With r²SCAN, we obtain for Ba2ZnNpO6 (Fm-3m) an abs(m_spin) on Np (SOC) of 0.95 Bohr magnetons.
Calculations on the 193Ir Mössbauer parameters of La2IrAg (Pnma) with r²SCAN yield an isomer shift (IS) at the Ir site relative to Ir metal of 2.97 mm/s.
With r²SCAN, we obtain for GdTl3 (Pm-3m) a number of 5d electrons per gadolinium atom in filled states of 2.2, an occupied Gd 5d band center relative to the Fermi level of -2.16 eV, a number of 4f electrons per gadolinium atom in filled states of 7.0, an occupied Gd 4f band center relative to the Fermi level of -5.93 eV, a number of 6s electrons per thallium atom in filled states of 1.4 and an occupied Tl 6s band center relative to the Fermi level of -6.29 eV.
Calculations on Li3Ce3PaSe8 (R-3m) with r²SCAN+rVV10 shifted to the HSE06 gap yield a zero-frequency electronic refractive index of 2.42, a high-frequency dielectric constant of 5.84, a refractive index at 589 nm of 2.53, an optical anisotropy Δn in the long-wavelength limit of 0.156, a birefringence value (Δn) at λ = 589 nm of 0.141 and a direct absorption onset at α = 1 μm⁻¹ of 1.73 eV.